{"formula": "OH-terminated α-cristobalite SiO2(101) with 4.9 single Si-OH groups per nm²", "case": "band of the torsion of OH bonded to Si (mixed with the bend of HfH bonded to five C, N and O; the lower in wavenumber of 2 such; one mode per cell) at the reacting site after the step O-Hf(C5H5)(NMe2)2* → O-HfH(C5H5)(NMe2)* + MeN=CH2 (earlier: HfCp(NMe2)3 binds at O-H and loses NMe2 as HNMe2), cell area 1.6 nm²", "xc": "DFT-PBEsol", "remark": "such values missed their lab check in r2SCAN+rVV10; the product may have lower forms; less sure, as it couples to atoms that were held", "harmonic wavenumber [cm^-1]": 481}
{"formula": "otherwise H-terminated Si(110)", "case": "band of the antisymmetric Si-H stretch of SiH3 bonded to Si (one mode per cell) at the reacting site before the step SiH3* → SiH* + H2(g) (at two bonded surface atoms (Si-SiH3 and Si-H)), cell area 1.3 nm²", "xc": "r²SCAN+rVV10", "harmonic wavenumber [cm^-1]": 2199, "anharmonic frequency (Morse estimate) [cm^-1]": 2122, "harmonic vibrational frequency upon H-to-D isotopic substitution [cm^-1]": 1589}